Computed values

oxygen vacancy in amorphous In–Ga–Zn–O (In:Ga:Zn = 1:3:2), structure 1, 168 atoms per cell by DFT-r2SCAN (remark: a learned potential made the glass; not checked against measurements; the RPA puts such levels lower in energy; corrected for the glass's own relaxation) → +2/0 transition level depth below the conduction band edge, from the global-minimum site of each charge state -0.27 eV